* beta-GaS (space group P63/mmc), sheet, 1 layer: LDA electron affinity 4.13 eV
* (1 1 0)-oriented body-centered cubic Li surface, 9.7 Å film: BLYP density of states within about 0.2 eV of the Fermi energy 0.521 states/eV per atom
* ordered Na0.5Li0.5Cl (space group P4/mmm): PET-OMAD-S+D3(BJ) (machine-learned potential) incompressibility 33 GPa
* ordered Mg0.5CdZn0.5SO (space group Amm2), nitrogen-for-sulfur substitution (next to 2 Zn), 1 in 8: r²SCAN net spin magnetic moment per cell 1 Bohr magnetons, maximum spin magnetic moment on a single atom 0.527 Bohr magnetons